Computed values

When non-crystalline cobalt-iron-boron-phosphorus (39 at.% Co, 34 at.% Fe, 22 at.% B and 5 at.% P) is calculated with DFT (r2SCAN) (remark: a learned potential made the glass), the mass density ρ_m is 7.643 g/cm3, the mean coordination is 12.1, the bond length averaged over all bonds is 2.420 angstrom and the formation energy relative to the pure elements is -0.0546 eV/atom.
When amorphous Ga9Se91 is calculated with r2SCAN+rVV10 (remark: a learned potential made the glass), the mass density ρ_m is 4.295 g/cm3, the tensile modulus is 13.5 GPa, the bond length averaged over all bonds is 2.375 angstrom and the formation energy relative to the pure elements is -0.0544 eV/atom.